compound & symmetry & case & theory & remark & apparent diffusion activation energy at 300 °C, Ni antisite–vacancy complex mechanism, formation plus migration [eV] \\
\hline
trinickel silicide & Pm$\bar{3}$m, cubic & Si-rich by 0.2 at.% & PBEsol + dilute-defect thermodynamics & the same calculation in r2SCAN missed its lab check on diffusion in compounds; uses lower magnetic states in which it wasn't relaxed & 7.44 \\